Crystal & Space group & Theory & ε″ (interband, 3 eV) & ε″ (interband, 5 eV) \\
\hline
CaY2Ir2 & P4/mbm & r2SCAN & 15 & 7.5 \\